Computed values

compound	space group	theory	V/N [Å3/atom]
CuCmOS	P4/nmm	r2SCAN	15.8
SrSnTa$_{2}$O$_{7}$	I-4m2	r2SCAN	14.9